r2SCAN run on monoclinic HfO2, (Si(Hf)–N(i)) defect complex, charge +1, C1 symmetry, local vibrational mode: the 4th highest of 4, mainly a stretch of O-Si (remark: its lab check passed, but had no case like this) finished: change in harmonic wavenumber when the defect's silicon-28 atom is replaced by silicon-30 = -8.3 cm^-1, ¹⁶O → ¹⁸O isotope shift of the harmonic frequency for an O atom 1.65 Å from the defect Si atom = -24.5 cm^-1
HSE06 run on quartz (SiO2) (P3221), (C(Si)–P(Si)) defect complex, charge 0, spin 1/2, about C1 symmetry, nucleus: Si with 4 O at 1.61 to 1.62 Å, 2.89 Å from the atom with the most spin (remark: this charge is never the stable one) finished: atomic spin population (Voronoi partitioning) = 0.013 electrons, integrated s spin density inside the atomic PAW sphere = 0.001 electrons, local p-channel spin population (PAW-sphere projection) = 0.004 electrons, Nd↑ − Nd↓ in the atom's PAW sphere = 0.005 electrons
rev-vdW-DF2 run on the reaction BHF2* → BHF* + F* on Ir(211) (remark: not checked against measurements) finished: reaction energy relative to isolated adsorbed species, without coadsorbate interactions = 0.09 eV
rev-vdW-DF2 run on the reaction SiOH* → OH* + Si* on Mo(110) (remark: not checked against measurements) finished: reaction energy relative to isolated adsorbed species, without coadsorbate interactions = -0.29 eV
rev-vdW-DF2 run on cyclo[CH2CH2CH2CH2CH2] adsorbed on Ru/Si-terminated CsCl-type RuSi(110) (remark: this method missed its lab check) finished: ΔE_ads (negative for stable adsorption) = -0.56 eV, E_f (vs. CH4(g), H2(g)) = 2.90 eV
rev-vdW-DF2//r2SCAN+rVV10 run on fluorinated β-Ga2O3(010), θ(F) = 11.6 nm⁻², reaction Ga(hfac)* + F* + Hhfac(g) → Ga(hfac)2* + HF(g) at a top Ga atom (originally bonded to 3 F and 2 O), 1.37 nm^2 surface supercell (remark: not checked against measurements; a state may be metastable; the surface is metastable, as it has a lower form) finished: ligand uptake energy (negative = exothermic) = 0.60 eV
RPBE//rev-vdW-DF2 run on elementary step Al(CH3)2Br* → Al(CH3)2* + Br* at the Al/Sc-terminated (111) surface of Al3Sc (remark: the saddle is mainly another motion than the bond's breaking) finished: activation energy from the adsorbed reactant = 0.22 eV, ETS − E(gas-phase reactant) = -0.39 eV
r2SCAN+rVV10//rev-vdW-DF2 run on the reaction chd(g) → 4 C(s) + 2 CH4(g), chd: 1,3-cyclohexadiene (remark: not checked against measurements) finished: ΔE_elec of reaction = -2.76 eV, reaction free energy at 200 °C with each gas at 1 bar = -3.33 eV, reaction free energy at 300 °C with each gas at 1 bar = -3.44 eV, reaction free energy at 400 °C with each gas at 1 bar = -3.53 eV
RPBE + Boltzmann transport with electron-phonon scattering run on MgSr (Pm-3m) (remark: the same calculation in r2SCAN missed its lab check on Hall coefficients for a constant mean free path) finished: ordinary low-field Hall coefficient RH at 295 K (negative for electrons) = 2.25 ×10⁻¹⁰ m³/C, lattice-scattering-limited Hall mobility at 295 K = 11 cm²/Vs
ωB97M-V//ωB97X-D3(BJ) run on gaseous InMe2I, name: iododimethylindium (remark: not checked against measurements; probably a little low, as the bonds to iodine come out too short) finished: vertical detachment energy (VDE) of the anion = 1.83 eV
LAK on r2SCAN geometries run on amorphous InGaZnO4 of low density (5.53 g/cm³), defect-free (remark: such values missed their lab check, which had only other elements; a learned potential made the glass) finished: average absolute indium-115 quadrupole coupling constant C_Q (mean of 8 quenched samples) = 203 MHz, mean absolute C_Q(¹¹⁵In), min. of 8 quenched samples = 186 MHz, ¹¹⁵In NMR quadrupolar coupling C_Q (mean absolute value, maximum over 8 melt-quench models) = 224 MHz, scatter (1σ) of the mean size of the quadrupole coupling C_Q of ¹¹⁵In (over 8 quenched samples) = 12 MHz
HSE06 run on corundum (Al2O3), Ru(i), μ_tot(q = +2) = 0 μB, μ_tot(q = +1) = 1 μB (remark: such barriers missed their lab check, and real ones can be far lower) finished: non-radiative electron-capture barrier by Marcus theory, starting from charge state +2 = 0.14 eV, classical hole-capture energy barrier from the crossing of the configuration-coordinate curves, initial charge +1 = 2.35 eV, Marcus-theory energy barrier to hole capture, initial charge +1 = 1.90 eV
r2SCAN+rVV10 run on Ge(100) (clean, p(2×2), buckled dimers), etch step F2(g) → 2 F (each on 1 Ge) (F2 breaking its F-F bond), supercell cross-section 1.28 nm² (remark: not checked against measurements; no saddle was found) finished: activation energy relative to the start of the reaction path = 0.00 eV
scalar-relativistic PBE0 run on pair of neutral C and Pt atoms in vacuum, lowest-energy electronic solution found, head-on encounter, energy as ECM (remark: not checked against measurements) finished: minimum internuclear distance at a collision energy of 300 eV = 0.651 Å, minimum internuclear distance at a collision energy of 1000 eV = 0.4483 Å, minimum internuclear distance at a collision energy of 3000 eV = 0.2986 Å
ωB97X-D3(BJ) run on gaseous GaMe2(CF3)⁻, doublet, anion of: dimethyl(trifluoromethyl)gallium finished: Ga partial atomic charge (Hirshfeld) = 0.07 e, Hirshfeld charge per methyl ligand = -0.31 e, Hirshfeld charge on the CF₃ group = -0.44 e, Ga Hirshfeld spin population = 0.74, Hirshfeld Nα − Nβ for each methyl ligand = 0.09, Hirshfeld spin density on the CF3 group = 0.08
r2SCAN+rVV10 run on Si(100)-(2×1), with one H on each dimer atom, reaction Si2H6 → SiH2(SiH3)* + H* (opening one of the surface's Si-Si bonds), 1.18 nm² cell (remark: this method missed its lab check on barriers) finished: energy barrier with respect to the adsorbed state = 2.29 eV, transition-state level, with the zero of energy at the separated reactants = 1.95 eV
r2SCAN run on 4H-SiC, (C(i)–C(i)) defect complex, 4H polytype, charge +2, on the C site with 4 Si at 1.88 to 1.90 Å and the C site with 4 Si at 1.89 Å (remark: such values missed their lab check; the frozen core may make Si's shifts 10 to 20% too large) finished: Si 2p XPS binding energy shift from the pristine host (initial-state approximation, one atom 1.8 Å away from the defect center) = 1.43 eV, Si 2p XPS binding energy shift from the pristine host (initial-state approximation, one atom 2.2 Å away from the defect center) = 1.27 eV, initial-state Si 2p core-level shift (CLS) in binding energy vs. pristine bulk, mean over 2 atoms 2.6 Å from the defect centre = 0.93 eV, initial-state Si 2p core-level shift (CLS) in binding energy vs. pristine bulk, mean over 2 atoms 3.2 Å from the defect centre = 0.64 eV, Si 2p XPS binding energy shift from the pristine host (initial-state approximation, one atom 3.5 Å away from the defect center) = 0.85 eV
detailed balance with unit sticking on rev-vdW-DF2 run on SiCl3OC(CH3)(CHC(CH3)(O)) on the Co/Si-terminated CoSi(100) surface (remark: this method missed its lab check on binding energies; a lower, chelated state may have been missed) finished: log10 of the rate constant for desorption in s⁻¹ at 200 °C = -3.1, log10 of the rate constant for desorption in s⁻¹ at 300 °C = 0.9, log10 of the rate constant for desorption in s⁻¹ at 400 °C = 3.6
r2SCAN+rVV10 run on hydrogen-covered silicon (001) 2×1 surface, reaction AsH3(g) + H* → AsH2* + H2(g) (exchange with a surface group; the two bonds swap partners) at a surface Ge atom next to Si, periodic surface cell, 2.36 nm² finished: TS distance between the As and Ge atoms that become bonded = 3.05 Å, R(H-H) in the transition-state geometry, new bond = 0.89 Å, transition-state interatomic distance of the As–H bond broken in the reaction = 1.90 Å, transition-state interatomic distance of the Ge–H bond broken in the reaction = 1.94 Å, lower bound on the size of the imaginary frequency along the reaction coordinate at the TS = 698 cm^-1
optB88-vdW//r2SCAN+rVV10 run on bare copper(111), full inhibitor layer of butanethiol (bound by BuSH → C4H9S* + ½ H2), inhibitor coverage 6.1 nm⁻² (molecules), 1.48 nm² cell (remark: r2SCAN+rVV10 missed its lab check on layers' densities and losses) finished: mean energy of reaction per molecule = -1.38 eV, reaction energy of putting back the most weakly held molecule = -1.59 eV
r2SCAN run on peroxide O-O bond arising from self-trapping of holes (net charge +2) in amorphous In-Ga-Zn-O with [In]:[Ga]:[Zn] = 1:4:1, localized within a few Å of an O site at the valence band maximum, originally coordinated by one Ga (1.90 Å) and two Zn (1.91, 1.98 Å) (remark: a learned potential made the glass; not checked against measurements, and a related check on crystals missed; one site in one model; includes a lasting rearrangement of the glass; the holes would rather be in the valence band) finished: (2+/0) CTL below the CBM = 2.18 eV, (2+/0) CTL above the VBM = -0.21 eV
HSE06 + Boltzmann transport with a constant mean free path run on InMgY (P-62m), crystal structure from r2SCAN (remark: not checked against measurements) finished: three-axis average of the transverse orbital MR at a field-mean free path product of 100 T nm = 1.7 %, three-axis average of the transverse orbital MR at a field-mean free path product of 1000 T nm = 94 %, orbital contribution to the longitudinal magnetoresistance at Bλ = 100 T nm, averaged over x, y and z = 0.39 %, orbital contribution to the longitudinal magnetoresistance at Bλ = 1000 T nm, averaged over x, y and z = 10 %
harmonic transition-state theory on optB88-vdW//rev-vdW-DF2 run on reaction Ru(hfac)2(CO)2* + O* → Ru(hfac)(CO)2* + CF3C(O)2CHC(CF3)O* on Ru(0001), hfac: hexafluoroacetylacetonate (remark: the same calculation in rev-vdW-DF2 missed its lab check on barriers; only an estimate, as no saddle converged) finished: 200 °C forward rate constant per site at unit coverages, log10(k/s⁻¹) = -5.4, 300 °C forward rate constant per site at unit coverages, log10(k/s⁻¹) = -1.7, 400 °C forward rate constant per site at unit coverages, log10(k/s⁻¹) = 1.0, log10 of the site-normalized backward rate constant in s⁻¹ at unit coverages, 300 °C = -4.7
r2SCAN+rVV10 run on amorphous Si3N4 with 4.3 NH2 and 4.3 NH per nm², RuO4 adsorbed on a full inhibitor layer of methanesulfonic acid (bound by MeSO3H + NH2* → CH3SO3* + NH3; 3.4 per nm²), less one molecule per cell,, 1.16 nm² cell (remark: one patch of a glass that a learned potential made; the slab has a lower form) finished: nearest-neighbor distance from the molecule's O to surface H = 2.24 Å, precursor Ru height relative to the top of the undisturbed layer (highest heavy atom) = -0.7 Å, Bader charge of the adsorbate = -0.18 e